DFT results

trigonal ZrMoSeTe3 (P3m1, #156), I(Te) (site 3 of 3), 1 out of 12
functional: PET-OMat-S (machine-learned potential)
remark: doubtful: it includes the strain energy of another functional's geometry
substitution energy: -0.54 eV

tetragonal Ti2Mo (I4/mmm, #139), Hf(Ti), 1 out of 18
functional: optB88-vdW
remark: doubtful: it includes the strain energy of another functional's geometry
substitution energy: 0.12 eV